Computed values

When the inverse spinel MgIn₂S₄ (013) surface (space group Imma, No. 74) is calculated with LDA, the surface energy is 0.67 J/m2.

We ran r²SCAN on the (001) surface of Dy2Ir2Zn (space group Immm) and found that its surface energy is 1.37 J/m2.

When the Mn3 Si1 Ti2 (10-13) surface (space group P6₃/mmc, No. 194) is calculated with r²SCAN, the surface energy is 2.29 J/m2.

We ran r²SCAN on the C1 Hf1 Zr1 (31-1) surface (space group C2/m, No. 12) and found that its surface energy is 1.88 J/m2.

When the wurtzite LiCl (11-20) surface is calculated with r2SCAN+rVV10, the surface energy is 0.33 J/m2.

When the Al1 Na1 O2 (100) surface (space group Pna2₁, No. 33) is calculated with r2SCAN+rVV10, the surface energy is 1.52 J/m2.

When the Au4 Cu15 Ge1 (115) surface (space group P4/mmm, No. 123) is calculated with r²SCAN, the surface energy is 1.26 J/m2.

When the As4 Be1 Mg1 Sn2 (100) surface (space group I-4, No. 82) is calculated with r2SCAN+rVV10, the surface energy is 0.98 J/m2.

When the B2 Ce1 Ru3 (10-10) surface (space group P6/mmm, No. 191) is calculated with r²SCAN (remark: perhaps lowered by a distortion), the surface energy is 2.10 J/m2.

When the AlB2-type HfB₂ (10-12) surface is calculated with r²SCAN, the surface energy is 3.66 J/m2.

When the O6 Sb1 Sr2 Y1 (001) surface (space group P2₁/c, No. 14) is calculated with r²SCAN, the surface energy is 1.23 J/m2.

We ran r²SCAN on the Nd3 Ni2 Sn7 (151) surface (space group Cmmm, No. 65) (treated as non-magnetic) and found that its surface energy is 0.76 J/m2.